DFT results

AuPd2 [I4/mmm, #139], neutral Au-on-Pd antisite, calculated in a cell of 27 atoms by DFT (PBEsol) → density of states within about 0.4 eV of the Fermi level 1.157 states/eV per atom
MgSn3 [I4/mmm] by BEEF-vdW → density of states within about 0.4 eV of the Fermi level 0.501 states/eV per atom
Mn6CoPt [P4/mmm] by BEEF-vdW (remark: doubtful: the run may have ended in a false, metastable or unconverged electronic or spin state) → density of states within about 0.4 eV of the Fermi level 1.409 states/eV per atom, spin polarisation near the Fermi level 5.05 %, largest spin moment on one atom 1.911 μB
N2OZr6 [Pnnm, #58], neutral B in an interstitial position, calculated in a cell of 36 atoms by r2SCAN+D3(BJ)-ATM → density of states within about 0.4 eV of the Fermi level 0.573 states/eV per atom
Mg4NiCu [P4/mcc], Li substituting for Mg, 12.5% Li by r2SCAN+rVV10 → density of states within about 0.4 eV of the Fermi level 0.377 states/eV per atom
O6Sr2TaZr [P-1, #2], vanadium dopant on a Ta site, on 1 of 4 sublattice sites by HSE06 hybrid DFT → density of states within about 0.4 eV of the Fermi level 0.110 states/eV per atom, spin polarisation near the Fermi level -14.10 %, net spin moment of the cell 2.728 μB, largest spin moment on one atom 2.178 μB
PuCl3 [P63/m], Ca substituting for Pu, 1 in 6 by N12 (remark: doubtful) → density of states within about 0.4 eV of the Fermi level 1.052 states/eV per atom, spin polarisation near the Fermi level 100 %
Ti3TaMo8 [Immm], Cr substituting for Mo (next to 9 Mo, 2 Ta and 3 Ti), 1 in 24 by DFT (PBEsol) → density of states within about 0.4 eV of the Fermi level 0.768 states/eV per atom
1T-ZrTe2 [P-3m1], Ta substituting for Zr, 1 in 9 by DFT-LDA → density of states within about 0.4 eV of the Fermi level 0.395 states/eV per atom
FePTa4 [P4/mcc, #124] by TM → density of states within about 0.4 eV of the Fermi level 0.806 states/eV per atom
Hf2Si8TiZr [C222, #21], Al dopant on a Si site (next to 2 Hf, 5 Si, 2 Ti and 1 Zr), Al doping level: 12.5% by DFT (PBEsol) → density of states within about 0.4 eV of the Fermi level 0.431 states/eV per atom
CoGa4Ir3Y2 [P-4m2, #115], neutral Ga vacancy (site 3 of 3), calculated in a cell of 30 atoms by DFT (PBEsol) → density of states within about 0.4 eV of the Fermi level 0.600 states/eV per atom
γ2-Al8Mn5 [R3m, #160], Zn dopant on a Mn site (next to 6 Al and 6 Mn), on 1 of 10 sublattice sites by r2SCAN+rVV10 → density of states within about 0.4 eV of the Fermi level 0.486 states/eV per atom, spin polarisation near the Fermi level -24.04 %, net spin moment of the cell 26.19 μB, largest spin moment on one atom 3.377 μB
GePdTi [P-62m, #189], Fe dopant on a Pd site, on 1 of 9 sublattice sites by r2SCAN meta-GGA → density of states within about 0.4 eV of the Fermi level 0.561 states/eV per atom, spin polarisation near the Fermi level -2.59 %, net spin moment of the cell 2.084 μB, largest spin moment on one atom 2.472 μB
β-diniobium carbide, B dopant on a C site (site 2 of 2), on 1 of 9 sublattice sites by DFT (PBEsol) → density of states within about 0.4 eV of the Fermi level 0.533 states/eV per atom
Ti2WMoC3 [P1], Cr substituting for Ti (site 2 of 2), 1 in 8 by r2SCAN meta-GGA → density of states within about 0.4 eV of the Fermi level 0.366 states/eV per atom